According to DFT (r2SCAN), MoW2Ta (P4mm) has a calculated VBM–CBM gap of 0.00 eV.

According to DFT-PBEsol, GaPtCoSc (F-43m) has a calculated VBM–CBM gap of 0.00 eV.

At the vdW-DF2 level, an atomically thin sheet of Hf4SSe6Te (Cm) (layer number N = 1) shows a calculated VBM–CBM gap of 0.36 eV.

According to DFT (r2SCAN), the (10-10) surface of Pd6Ba2SiAs (R-3m) (7.7 Å thick) (remark: doubtful: the gap is so narrow that the bands may be crossed or inverted) has a calculated VBM–CBM gap of 0.14 eV.

According to HSE03, the (110) surface of InLaMgSr (F-43m) (14.0 Å thick) has a calculated VBM–CBM gap of 0.00 eV.

At the mBEEF level, PdYMg2 (Cmcm) shows a calculated VBM–CBM gap of 0.00 eV.

At the DFT (r2SCAN) level, the (11-20) surface of Al2C (P-3m1) (7.7 Å thick) shows a calculated VBM–CBM gap of 0.00 eV.

At the hybrid DFT (HSE06) level, the (001) surface of scheelite-type BaMoO4 (I41/a) (6.3 Å film) shows a calculated VBM–CBM gap of 5.66 eV. As measured, bulk BaMoO4 (scheelite, I41/a) has an optical gap of 4.47 eV (powder, ball-milled 30 min at 850 rpm, crystallite size 27 nm, UV-Vis absorption).

At the hybrid DFT (HSE06) level, a (0001)-cut slab of Zn6CuZr2 (approximately 11 Å thick, indexed in the unit cell of the ordered structure) shows a calculated VBM–CBM gap of 0.00 eV.

At the HISS level, the (100) surface of YBaNO (Pca21) (7.1 Å thick) shows a calculated VBM–CBM gap of 2.10 eV.

At the rMS-RPBEl level, ordered Hf0.5Zr0.5O2 (Pmn21) shows a calculated VBM–CBM gap of 3.39 eV.

At the DFT (LDA) level, CdLi2Sb (Fm-3m) shows a calculated VBM–CBM gap of 0.00 eV.

At the DFT (LDA) level, AlAgZr (Cmcm) shows a calculated VBM–CBM gap of 0.00 eV.

At the HISS level, MoTi2HfN4 (P-3m1) shows a calculated VBM–CBM gap of 0.00 eV.

At the hybrid DFT (HSE06) level, AgPdLaMg (R3m) shows a calculated VBM–CBM gap of 0.00 eV.

According to hybrid DFT (HSE06), the (11-20) surface of Cu2MgSe2 (R-3m) (11.7 Å thick) has a calculated VBM–CBM gap of 1.58 eV.

At the MS-B86bl level, NaCl-type LaN (remark: doubtful: the gap is so narrow that the bands may be crossed or inverted) shows a calculated VBM–CBM gap of 0.09 eV.

According to DFT (r2SCAN), the (11-20) surface of ZnCuNiY (R3m) (6.2 Å thick) has a calculated VBM–CBM gap of 0.00 eV.

According to DFT (LDA), the (10-10) surface of Al3Cu2NiY3 (P-62m) (6.0 Å thick) has a calculated VBM–CBM gap of 0.00 eV.

At the DFT (r2SCAN) level, the (0001) surface of Al2Zn2Pd3 (R-3m) (20.4 Å thick) shows a calculated VBM–CBM gap of 0.00 eV.

At the HSEsol level, the (100) surface of NiFe2W (I-4m2) (5.4 Å thick) shows a calculated VBM–CBM gap of 0.00 eV.

At the DFT (LDA) level, MoNbN2 (P63/mmc) shows a calculated VBM–CBM gap of 0.00 eV.

According to DFT-PBEsol, Al3CoPt (P21/m) has a calculated VBM–CBM gap of 0.00 eV.

According to GAM, Ag3LiSr4Te4F4 (I-42m) has a calculated VBM–CBM gap of 1.78 eV.